Relaxed structures from a DFT study of Be on Al's site at the As core of the perfect 60° dislocation in AlAs (F-43m)

They can include metastable forms and reference structures, such as a clean host or a free molecule. Learned potentials proposed many of the starting structures, and made any amorphous part.

The defect in the dipole's cell (Al287As288Be, charge -1), relaxed in r2SCAN:
576
Lattice="18.933 -19.7561 -0.9002 22.6942 19.7561 0.4501 0 0 16.0645" pbc="T T T"
As 24.822 -0.434 -0.27
As 23.022 -3.708 -0.017
Al 18.322 -2.874 -0.027
Al 25.329 -2.868 -0.014
As 20.883 -6.992 0.148
Al 23.191 -6.173 0.12
As 16.083 -3.745 0.067
As 30.357 -3.427 0.148
As 20.668 -16.877 0.213
Al 23.047 -16.045 0.206
As 23.207 -13.572 0.231
Al 25.568 -12.781 0.239
As 25.622 -10.284 0.213
Al 20.941 -9.456 0.213
Al 27.964 -9.446 0.246
As 27.973 -6.922 0.177
Al 16.26 -6.187 0.22
Al 30.31 -5.995 0.237
Al 16.139 -16.052 0.272
As 16.291 -13.597 0.331
Al 18.596 -12.749 0.266
As 18.635 -10.29 0.266
As 11.063 -0.642 0.312
Al 14.067 -9.481 0.392
As 14.005 -7.057 0.4
Al 11.56 -3.021 0.424
Al 32.9 -2.763 0.449
As 11.78 -10.299 0.517
Al 9.455 -6.324 0.622
As 9.367 -3.953 0.636
As 40.479 -0.438 0.614
Al 35.972 0.436 0.649
As 7.143 -7.058 0.732
As 33.576 -0.364 0.708
Al 5.212 -2.86 0.844
As 36.523 2.855 0.787
Al 34.49 7.048 0.906
Al 8.233 0.296 1.03
Al 32.19 3.949 0.954
As 32.172 6.347 1.009
As 5.763 -0.437 1.084
Al 1.227 0.441 1.053
As 8.862 2.737 1.125
As 29.927 3.116 1.068
Al 29.846 10.296 1.111
Al 11.351 3.451 1.24
As 11.332 6.006 1.226
Al 27.583 7.086 1.178
As 13.674 9.454 1.238
As 27.545 9.505 1.204
As 25.329 6.188 1.298
Al 13.661 6.93 1.294
As 20.685 9.448 1.329
Al 16.021 10.275 1.307
Al 22.994 10.293 1.299
As 16.091 12.763 1.311
As 23.054 12.75 1.332
Al 25.364 13.614 1.285
As 16.247 2.841 1.422
Al 25.458 3.744 1.357
As 18.412 6.152 1.365
Al 20.721 6.985 1.357
Al 18.452 13.568 1.352
As 18.659 16.033 1.414
As 25.562 16.062 1.367
Al 21.04 16.882 1.418
As 14.403 -0.527 1.512
As 23.217 2.859 1.457
Al 18.554 3.684 1.452
Al 16.643 0.385 1.624
As 21.357 -0.44 1.712
As 28.266 -0.367 1.727
Al 23.619 0.422 1.698
As 19.515 -3.714 2.003
As 26.621 -3.655 2.037
Al 14.89 -2.915 2.049
Al 21.793 -2.879 1.962
Al 30.254 0.921 2.005
As 24.403 -6.979 2.142
Al 19.702 -6.17 2.148
Al 28.965 -2.765 2.089
Al 19.556 -16.039 2.228
Al 22.057 -12.745 2.239
As 22.108 -10.275 2.223
Al 24.439 -9.46 2.212
As 17.422 -7.011 2.227
Al 26.73 -6.138 2.163
As 17.221 -16.903 2.268
As 19.727 -13.576 2.267
As 29.125 -10.327 2.27
Al 17.491 -9.46 2.279
As 31.483 -6.89 2.272
Al 15.193 -12.739 2.353
As 15.204 -10.301 2.385
Al 12.853 -6.257 2.423
Al 33.866 -6.139 2.414
As 12.712 -3.843 2.408
Al 10.628 -9.517 2.543
As 34.035 -3.656 2.464
Al 36.474 -2.868 2.526
As 10.594 -7.118 2.602
As 37.026 -0.442 2.646
Al 39.405 0.421 2.63
Al 8.465 -3.134 2.743
Al 6.06 -6.208 2.759
Al 32.656 0.697 2.756
Al 35.521 3.787 2.814
As 6.137 -3.779 2.867
As 33.228 3.064 2.935
As 35.593 6.213 2.895
Al 31.034 7.114 3.038
As 9.006 -0.749 3.094
As 2.301 -0.413 3.057
Al 4.69 0.43 3.076
As 5.247 2.866 3.113
Al 7.684 3.61 3.128
Al 28.777 3.909 3.105
As 30.997 9.518 3.099
As 7.791 6.111 3.152
As 28.742 6.316 3.169
Al 10.162 6.896 3.215
Al 12.509 10.33 3.228
Al 26.416 10.321 3.227
As 12.66 2.727 3.281
As 14.884 6.128 3.322
Al 24.175 7.012 3.311
As 17.195 9.446 3.322
As 24.129 9.461 3.3
Al 19.526 10.271 3.338
As 26.446 12.755 3.282
Al 21.93 13.581 3.348
Al 13.117 0.256 3.423
As 26.609 2.906 3.368
Al 14.984 3.637 3.392
As 21.892 6.16 3.368
Al 17.214 6.966 3.361
As 19.597 12.738 3.356
As 22.141 16.039 3.415
Al 24.489 16.911 3.386
As 19.766 2.858 3.482
Al 22.045 3.703 3.452
As 17.879 -0.442 3.677
As 24.822 -0.434 3.746
Al 20.147 0.41 3.682
Al 27.046 0.494 3.689
As 23.021 -3.708 4
Al 18.317 -2.875 3.986
Al 25.329 -2.868 4.002
Al 23.191 -6.173 4.136
As 16.076 -3.746 4.079
As 20.668 -16.877 4.228
Al 23.046 -16.044 4.221
As 23.207 -13.572 4.247
As 25.623 -10.285 4.228
Al 20.941 -9.456 4.23
As 20.883 -6.993 4.164
As 27.974 -6.922 4.193
Al 16.261 -6.187 4.235
As 30.357 -3.427 4.165
Al 16.139 -16.052 4.288
As 16.29 -13.596 4.348
Al 25.569 -12.783 4.254
Al 18.596 -12.749 4.282
As 18.635 -10.29 4.282
Al 27.964 -9.447 4.262
Al 30.31 -5.996 4.253
Al 14.067 -9.482 4.407
As 14.004 -7.057 4.414
Al 11.612 -3.013 4.444
As 11.106 -0.632 4.365
As 11.778 -10.297 4.531
Al 32.901 -2.763 4.465
Al 9.463 -6.37 4.643
As 40.479 -0.439 4.629
As 33.576 -0.364 4.725
Al 35.972 0.436 4.665
As 7.141 -7.059 4.751
As 9.436 -3.989 4.759
As 36.523 2.856 4.804
Al 5.177 -2.847 4.897
Al 34.489 7.049 4.921
Al 32.19 3.949 4.97
As 32.172 6.348 5.025
As 5.746 -0.431 5.098
Al 8.193 0.324 5.087
Al 1.226 0.442 5.068
As 8.856 2.75 5.146
As 29.927 3.116 5.085
Al 29.847 10.29 5.128
As 11.331 6.006 5.242
Al 27.583 7.085 5.195
As 27.544 9.505 5.22
Al 11.355 3.453 5.26
As 25.329 6.188 5.315
Al 13.661 6.929 5.31
As 20.684 9.448 5.346
As 13.674 9.454 5.255
Al 16.021 10.275 5.323
Al 22.992 10.292 5.316
As 23.05 12.749 5.349
As 16.091 12.763 5.327
Al 25.36 13.61 5.305
As 16.247 2.841 5.438
Al 25.458 3.743 5.374
As 18.411 6.152 5.381
Al 20.72 6.984 5.373
Al 18.453 13.567 5.368
As 18.66 16.033 5.429
As 25.541 16.062 5.389
Al 21.042 16.882 5.432
As 14.41 -0.528 5.534
As 23.217 2.858 5.473
Al 18.555 3.684 5.468
Al 16.651 0.387 5.642
As 21.356 -0.44 5.728
As 28.266 -0.367 5.743
Al 23.618 0.421 5.714
As 19.511 -3.714 6.018
Al 21.791 -2.88 5.977
Al 30.254 0.921 6.021
As 26.621 -3.656 6.053
Al 14.905 -2.915 6.073
Al 28.965 -2.765 6.105
Al 19.557 -16.039 6.245
As 22.109 -10.275 6.239
Al 24.44 -9.461 6.228
As 17.42 -7.011 6.243
As 24.404 -6.98 6.158
Al 19.701 -6.169 6.164
Al 26.73 -6.139 6.179
As 17.221 -16.904 6.284
As 19.728 -13.577 6.283
Al 22.058 -12.746 6.256
As 29.125 -10.327 6.287
Al 17.49 -9.46 6.295
As 31.484 -6.89 6.288
Al 15.193 -12.738 6.37
As 15.203 -10.3 6.402
Al 12.86 -6.26 6.441
Al 33.867 -6.139 6.43
As 12.727 -3.843 6.439
As 34.036 -3.656 6.48
Al 36.477 -2.868 6.542
Al 10.632 -9.527 6.564
As 10.601 -7.127 6.63
Al 39.405 0.42 6.646
As 37.027 -0.443 6.662
Al 6.058 -6.215 6.784
Al 8.448 -3.113 6.821
Al 32.657 0.697 6.773
Al 35.52 3.789 6.831
As 6.132 -3.782 6.891
As 35.591 6.216 6.912
As 33.227 3.065 6.951
As 9.01 -0.737 7.12
As 2.297 -0.412 7.074
Al 4.683 0.435 7.104
As 5.245 2.869 7.129
Al 28.777 3.909 7.121
Al 31.034 7.113 7.055
As 30.998 9.517 7.117
Al 7.681 3.619 7.153
As 7.79 6.116 7.17
As 28.742 6.316 7.185
Al 10.162 6.897 7.233
Al 12.509 10.331 7.245
Al 26.416 10.319 7.245
As 12.661 2.727 7.3
As 14.884 6.128 7.339
Al 24.175 7.012 7.328
As 17.194 9.445 7.339
As 24.129 9.461 7.317
As 26.444 12.754 7.3
Al 13.123 0.257 7.445
As 26.609 2.906 7.384
Al 14.985 3.637 7.409
As 21.892 6.16 7.385
Al 17.213 6.966 7.378
Al 19.525 10.27 7.354
As 19.596 12.738 7.373
Al 21.928 13.58 7.367
As 22.135 16.038 7.434
Al 24.478 16.913 7.412
As 19.766 2.859 7.498
Al 22.046 3.703 7.468
As 17.881 -0.442 7.696
Al 20.148 0.411 7.699
Al 27.046 0.494 7.705
As 24.822 -0.434 7.762
As 23.021 -3.708 8.014
Al 18.32 -2.875 8.006
Al 25.329 -2.868 8.017
As 16.079 -3.745 8.105
As 20.668 -16.877 8.245
Al 23.046 -16.044 8.242
As 25.623 -10.285 8.246
Al 20.941 -9.457 8.245
As 20.883 -6.993 8.18
As 27.974 -6.922 8.209
Al 23.191 -6.173 8.151
As 30.357 -3.427 8.181
Al 16.139 -16.052 8.304
As 23.207 -13.571 8.263
Al 25.569 -12.783 8.275
Al 18.596 -12.75 8.298
As 18.635 -10.29 8.297
Al 27.964 -9.447 8.279
Al 16.261 -6.187 8.253
Al 30.31 -5.996 8.269
As 16.291 -13.597 8.363
Al 14.067 -9.481 8.426
As 14.005 -7.055 8.436
As 11.111 -0.631 8.389
Al 11.612 -3.015 8.474
Al 32.901 -2.763 8.481
As 11.778 -10.295 8.556
As 40.478 -0.439 8.646
Al 9.464 -6.368 8.668
As 33.577 -0.364 8.74
Al 35.972 0.436 8.681
As 7.142 -7.058 8.772
As 9.437 -3.988 8.809
As 36.523 2.856 8.819
Al 5.176 -2.847 8.93
Al 34.489 7.051 8.941
Al 32.19 3.95 8.987
As 32.172 6.349 9.043
As 5.743 -0.43 9.116
Al 8.187 0.326 9.12
Al 1.225 0.442 9.089
As 29.927 3.117 9.101
Al 29.848 10.291 9.147
As 8.855 2.75 9.165
Al 27.584 7.086 9.212
As 27.545 9.505 9.238
Al 11.355 3.453 9.279
As 11.331 6.007 9.259
As 25.33 6.188 9.331
Al 13.661 6.93 9.327
As 13.674 9.454 9.271
Al 16.021 10.275 9.34
Al 22.992 10.292 9.334
As 16.091 12.763 9.343
Al 25.361 13.61 9.326
Al 25.458 3.744 9.39
As 18.411 6.152 9.398
Al 20.72 6.985 9.389
As 20.684 9.448 9.362
As 23.051 12.749 9.366
Al 18.453 13.568 9.385
As 18.661 16.033 9.447
As 25.541 16.062 9.408
As 16.247 2.841 9.455
As 23.217 2.859 9.489
Al 18.554 3.684 9.484
Al 21.043 16.882 9.454
As 14.41 -0.527 9.553
As 21.357 -0.44 9.745
Al 16.651 0.387 9.66
Al 23.619 0.421 9.731
As 28.266 -0.366 9.759
As 19.515 -3.714 10.034
Al 21.794 -2.879 9.993
Al 30.254 0.922 10.037
As 26.621 -3.655 10.068
Al 14.895 -2.916 10.096
Al 28.965 -2.765 10.121
Al 24.439 -9.46 10.245
As 24.403 -6.979 10.174
Al 19.702 -6.17 10.181
Al 26.73 -6.138 10.195
As 17.221 -16.903 10.3
Al 19.556 -16.039 10.262
As 19.728 -13.577 10.299
Al 22.058 -12.746 10.273
As 22.109 -10.275 10.255
As 29.125 -10.327 10.303
Al 17.491 -9.46 10.311
As 17.422 -7.012 10.26
As 31.483 -6.89 10.304
Al 15.194 -12.739 10.385
As 15.205 -10.301 10.418
Al 33.866 -6.139 10.446
Al 12.853 -6.252 10.46
As 12.716 -3.835 10.476
As 34.035 -3.656 10.496
Al 10.629 -9.512 10.587
Al 36.475 -2.868 10.558
As 10.595 -7.113 10.661
As 37.027 -0.442 10.678
Al 39.406 0.421 10.664
Al 6.061 -6.208 10.81
Al 32.657 0.697 10.788
Al 35.521 3.787 10.846
As 6.136 -3.779 10.915
Al 8.464 -3.132 10.902
As 35.593 6.212 10.927
As 33.228 3.064 10.967
As 9.001 -0.741 11.141
As 2.298 -0.412 11.09
Al 4.684 0.432 11.129
As 5.247 2.867 11.147
Al 28.777 3.911 11.138
Al 31.035 7.116 11.072
As 30.998 9.521 11.135
Al 7.685 3.61 11.179
As 7.791 6.11 11.189
As 28.742 6.318 11.202
As 12.66 2.727 11.318
Al 10.162 6.896 11.251
Al 24.176 7.013 11.344
As 24.13 9.462 11.334
Al 12.509 10.33 11.261
Al 26.417 10.321 11.263
As 26.447 12.755 11.318
As 26.61 2.907 11.4
Al 14.983 3.638 11.426
As 14.884 6.128 11.355
As 21.892 6.161 11.401
Al 17.214 6.966 11.394
As 17.195 9.446 11.355
Al 19.526 10.271 11.371
As 19.597 12.738 11.39
Al 21.93 13.581 11.385
Al 24.49 16.911 11.44
Al 13.116 0.254 11.463
As 19.767 2.859 11.514
Al 22.046 3.704 11.485
As 22.142 16.039 11.453
As 17.88 -0.441 11.713
Al 20.148 0.411 11.715
Al 27.046 0.495 11.722
As 24.822 -0.433 11.779
As 23.022 -3.707 12.031
Al 18.323 -2.875 12.02
Al 25.329 -2.867 12.034
As 16.085 -3.747 12.117
As 20.883 -6.992 12.196
As 27.973 -6.922 12.225
Al 23.191 -6.173 12.168
As 30.357 -3.427 12.197
As 20.669 -16.877 12.261
Al 16.139 -16.052 12.32
Al 23.047 -16.046 12.258
As 23.207 -13.572 12.28
Al 25.569 -12.781 12.289
Al 18.596 -12.749 12.314
As 18.635 -10.29 12.314
As 25.622 -10.284 12.261
Al 20.941 -9.456 12.262
Al 27.964 -9.446 12.294
Al 16.26 -6.189 12.269
Al 30.31 -5.995 12.285
As 16.291 -13.596 12.38
Al 14.067 -9.481 12.44
As 14.004 -7.056 12.449
As 11.104 -0.627 12.407
Al 11.552 -3.026 12.51
Al 32.9 -2.762 12.497
As 11.781 -10.3 12.567
Al 9.457 -6.3 12.693
As 40.479 -0.439 12.663
Al 35.972 0.436 12.697
As 7.149 -7.05 12.794
As 33.577 -0.364 12.756
As 36.523 2.856 12.835
As 9.376 -3.937 12.945
Al 5.212 -2.863 12.985
Al 32.19 3.949 13.002
Al 34.49 7.048 12.954
As 5.747 -0.434 13.13
Al 1.228 0.441 13.106
As 29.927 3.116 13.117
As 32.172 6.347 13.058
Al 8.207 0.291 13.171
As 8.86 2.732 13.188
Al 27.584 7.089 13.228
Al 29.85 10.303 13.164
Al 11.35 3.448 13.297
As 11.332 6.005 13.276
As 25.331 6.19 13.347
Al 13.66 6.929 13.343
As 13.674 9.453 13.287
As 27.548 9.509 13.254
Al 25.364 13.613 13.346
Al 25.459 3.745 13.406
As 18.412 6.153 13.414
Al 20.721 6.985 13.406
As 20.685 9.448 13.378
Al 16.021 10.275 13.356
Al 22.994 10.293 13.35
As 16.091 12.763 13.359
As 23.054 12.75 13.383
Al 18.452 13.568 13.401
As 25.562 16.061 13.431
As 16.247 2.842 13.471
As 23.218 2.86 13.505
Al 18.554 3.685 13.5
As 18.659 16.033 13.462
Al 21.041 16.882 13.468
As 14.407 -0.526 13.571
Al 16.647 0.387 13.676
Al 23.619 0.422 13.747
As 21.357 -0.439 13.761
As 28.266 -0.367 13.775
Al 21.793 -2.879 14.01
As 19.515 -3.714 14.051
As 26.621 -3.655 14.085
Al 14.9 -2.915 14.103
Al 28.965 -2.765 14.137
Al 30.254 0.921 14.054
As 24.403 -6.979 14.19
Al 19.702 -6.169 14.197
Al 26.73 -6.138 14.211
As 17.221 -16.903 14.316
Al 19.556 -16.039 14.277
As 19.728 -13.577 14.315
Al 22.058 -12.745 14.288
As 22.109 -10.275 14.272
As 29.125 -10.326 14.319
Al 17.491 -9.46 14.327
Al 24.439 -9.46 14.261
As 17.422 -7.011 14.276
As 31.483 -6.89 14.32
Al 15.193 -12.738 14.401
As 15.204 -10.301 14.434
Al 12.85 -6.255 14.475
Al 33.866 -6.138 14.462
As 12.729 -3.841 14.475
As 34.035 -3.656 14.513
Al 10.63 -9.518 14.595
Al 36.475 -2.868 14.574
As 10.595 -7.124 14.66
As 37.027 -0.442 14.694
Al 39.405 0.421 14.679
Al 6.076 -6.147 14.819
Al 32.657 0.697 14.804
As 6.294 -3.736 14.925
Be 8.443 -3.124 14.882
Al 35.521 3.787 14.862
As 35.593 6.213 14.943
As 33.228 3.064 14.983
As 8.949 -0.903 15.141
As 2.301 -0.414 15.107
Al 4.694 0.426 15.14
Al 31.034 7.115 15.087
As 30.998 9.518 15.149
As 5.248 2.866 15.163
Al 7.685 3.615 15.185
Al 28.777 3.909 15.153
As 7.79 6.115 15.203
As 28.742 6.316 15.218
As 12.661 2.723 15.332
Al 10.162 6.898 15.265
As 24.136 9.467 15.349
Al 12.509 10.331 15.277
Al 26.424 10.334 15.277
As 26.467 12.769 15.332
As 26.609 2.906 15.416
Al 14.982 3.635 15.441
As 14.884 6.127 15.371
As 21.894 6.163 15.417
Al 17.213 6.965 15.41
Al 24.178 7.017 15.36
As 17.195 9.445 15.371
Al 19.526 10.27 15.387
As 19.596 12.738 15.405
Al 21.929 13.58 15.399
Al 24.484 16.909 15.446
Al 13.092 0.245 15.472
As 19.767 2.86 15.53
Al 22.046 3.705 15.501
As 22.137 16.038 15.466
As 17.881 -0.441 15.728
Al 20.148 0.412 15.731
Al 27.046 0.494 15.738
